Task: estimate the r2SCAN+rVV10 shifted to the HSE06 gap result for SrCeBr6 (space group C2/m).
Answer: refractive index at 589 nm (along b) 2.08, refractive index at 589 nm (at 39° from c) 2.10 and refractive index at 589 nm (at 23° from a) 2.13

Q: What does r2SCAN shifted to the HSE06 gap give for YS2 (yttrium disulfide) (space group Pnma)?
A: The refractive index at 589 nm (along a) is 3.34, the refractive index at 589 nm (along b) is 2.78 and the refractive index at 589 nm (along c) is 3.05.

Q: What does r2SCAN+rVV10 shifted to the HSE06 gap give for C32H34N4O6 (space group P-1)?
A: The refractive index at 589 nm (at 19° from b) is 1.58, the refractive index at 589 nm (at 41° from c) is 1.86 and the refractive index at 589 nm (at 38° from a) is 2.17.

Q: What does r2SCAN shifted to the HSE06 gap give for NaMgP (space group P4/nmm)?
A: The refractive index at 589 nm (across c) is 2.71 and the refractive index at 589 nm (along c) is 2.61.

Task: estimate the r2SCAN+rVV10 shifted to the HSE06 gap result for Ag2CdSnTe4 (space group I-42m).
Answer: refractive index at 589 nm (across c) 2.72 and refractive index at 589 nm (along c) 3.10

Q: What does r2SCAN+rVV10 shifted to the HSE06 gap give for Rb3SmTm2S6 (space group C2/m)?
A: The refractive index at 589 nm (perpendicular to the ab plane) is 2.17, the refractive index at 589 nm (along b) is 2.28 and the refractive index at 589 nm (along a) is 2.28.

Task: estimate the r2SCAN+U+rVV10 shifted to the HSE06 gap result for RbMgCoCl5 (space group C2/c).
Answer: refractive index at 589 nm (at 11° from a) 1.68, refractive index at 589 nm (along b) 1.70 and refractive index at 589 nm (at 32° from c) 1.71

Task: estimate the r2SCAN+U shifted to the HSE06 gap result for CuNiCr2O8 (space group C2/m).
Answer: refractive index at 589 nm (along c) 2.32, refractive index at 589 nm (along b) 2.41 and refractive index at 589 nm (along a) 2.43